Calculated properties

(CH3)2NNH2(ads) → CH3N(CH2)NH2(ads) + H(ads) on Ru(0001) at a CH2CHCHCH2 precoverage of 2.0 nm⁻², 1.02 nm² cell
functional: harmonic transition-state theory on optB88-vdW//rev-vdW-DF2
remark: the same calculation in rev-vdW-DF2 missed its lab check on clean surfaces' barriers; any barrier to entering the layer is left out; may be too fast, as any rise to the separated fragments isn't counted
decadic logarithm of the reactive sticking coefficient at 300 °C in the absence of blocking by the layer: -0.1

reaction MoHCp(CO)3* → MoH(cyclo[CCHCHCHCH])(CO)3* + H* on Mo(110) precovered with 1.7 (Cp) per nm², 1.75 nm² cell
functional: harmonic transition-state theory on r²SCAN+rVV10//rev-vdW-DF2
remark: the same calculation in rev-vdW-DF2 missed its lab check on clean surfaces' barriers; the barrier may be too high, as the path starts above the reactants' lowest state; may be too fast, as any rise to the separated fragments isn't counted
decadic logarithm of the reactive sticking coefficient at 300 °C in the absence of blocking by the layer: 0.0